First-principles data

Crystal; Symmetry; Case; Theory; Remark; Result
W2IrCo; P4/mmm; neutral Ir_Co, 32 atoms per supercell, pure elements as reference; r2SCAN meta-GGA; -; formation enthalpy -0.82 eV
Ti3Pd5; P4/mmm; Ni_Ti (next to 9 Pd and 5 Ti), 1 of 12 replaced; rMS-RPBEl; -; density of states within about 0.4 eV of the Fermi energy 0.643 states/eV per atom
Ru4Pt3; I4/mmm; neutral Ru-on-Pt antisite (next to 8 Pt and 4 Ru), 35-atom cell; r2SCAN+D3(BJ)-ATM; -; density of states within about 0.4 eV of the Fermi energy 0.902 states/eV per atom
BaTa2O6; P-31m; -; MACE-MPA-0 (machine-learned potential); -; cell volume per atom 16.1 A^3/atom
Al2SiTe; I-42d; -; PET-OMAD-S (machine-learned potential); -; formation energy from the elements -0.10 eV atom⁻¹
Ba2NiTe4O10Cl2; P-1; neutral Cl vacancy, 38-atom cell; N12; doubtful; theoretical largest eigenvalue gap in the neighborhood of the Fermi level 0.634 eV
KRhF6; R-3; (11-20) surface, 7.5 Å film; r2SCAN meta-GGA; -; magnetic moment 0.25 Bohr magnetons per atom
BaCaIrGa; R3m; -; PET-OMat-S (machine-learned potential); -; cell volume per atom 33.0 A^3/atom